Simulation summary

* V(110) on LiCl(001) (rock salt structure): r²SCAN+rVV10 with HSE06 band edges electron barrier 2.77 eV
* cubic HfN (100) contact to cubic ZnSe (110): r²SCAN+rVV10 with HSE06 band edges (remark: this method failed a lab check: a barrier's change between two metals on one substrate) electron barrier 0.69 eV, hole barrier 1.65 eV
* β-In0.5Ga1.5O3/β-Al0.5In0.25Ga1.25O3 on β-In0.5Ga1.5O3(010): a dielectric-dependent hybrid + spin-orbit coupling electron barrier from the first layer into the second 0.578 eV, theoretical first layer's gap 4.401 eV, theoretical second layer's gap 4.921 eV
* cubic GaP (100)/monoclinic BiO₂ (100): r²SCAN+rVV10 with HSE06 band edges valence offset (film less substrate) 0.37 eV, conduction offset (film less substrate) 0.27 eV
* MgS–MgSSe (Se content 12.5%) heterointerface, pseudomorphic on Zn₀.₁₈₇₅Mg₀.₈₁₂₅S(001): HSE06 + spin-orbit coupling electron barrier from the first layer into the second -0.060 eV, hole barrier from the first layer into the second -0.284 eV, theoretical first layer's gap 4.558 eV, theoretical second layer's gap 4.214 eV
* crystalline Ta₃Mo/a-Al₂O₃ gate stack: r²SCAN with HSE06 band edges (remark: a learned potential made the glass; doubtful) hole barrier 4.297 eV
* Pm-3n Mo3Si(100) on I-43d Bi4Ge3O12(100): r²SCAN+rVV10 with HSE06 band edges (remark: this method failed a lab check: a barrier's change between two metals on one substrate) hole barrier 2.76 eV
* RhGa on a β-Ga₂O₃ (100) substrate: r2SCAN interface energy 0.73 J/m²
* Au (001) on top of B-terminated aluminium diboride-structured TiB₂ (0001): r²SCAN+rVV10 work of separation 2.99 J/m², work of adhesion (at most twice the metal's surface energy) 2.79 J/m², contact angle 0 degrees, spacing 2.06 Å
* hexagonal Tc (0001) deposited on SnSe (100) (Pnma): r²SCAN+rVV10 (remark: this method failed a lab check: work of separation) work of separation 1.98 J/m²
* cubic PbSe (100)/trigonal PtS₂ (0001): r²SCAN+rVV10 with HSE06 band edges valence offset (film less substrate) 0.87 eV
* SrHfO₃–K₀.₅Ag₀.₅NbO₃ heterointerface, pseudomorphic on SrSnO₃(001): a dielectric-dependent hybrid + spin-orbit coupling hole barrier from the first layer into the second -0.821 eV, theoretical first layer's gap 6.391 eV, theoretical second layer's gap 2.699 eV